DFT results

amorphous InGaZnO4, In atom (bonded to 5 O; 3.48 Å from the defect) at interstitial H (charge -1; as H on metal; nearest metals Zn at 1.6 Å, Zn at 1.7 Å, Ga at 2.5 Å, Ga at 2.8 Å and In at 3.5 Å)
functional: r2SCAN
remark: such values missed their lab check, which had only other elements; a learned potential made the glass; usually not the lowest form at this charge; includes a lasting rearrangement of the glass
C_Q(¹¹⁵In): 323 MHz
electric field gradient asymmetry parameter: 0.62